Simulation summary

Calculations on the Zn_Ga defect in GaN (charge 0, spin 1/2, about Cs symmetry, nucleus: Ga with 4 N at 1.92 to 1.96 Å, 3.28 Å from the atom with the most spin) with HSE06 (remark: the isotropic part lacks core polarization) yield a smallest-magnitude principal value of the ⁶⁹Ga hyperfine tensor of -15.3 MHz, a ⁶⁹Ga A-tensor eigenvalue of intermediate magnitude of -19.0 MHz and a ⁶⁹Ga principal hyperfine coupling constant (largest in magnitude) of -19.5 MHz.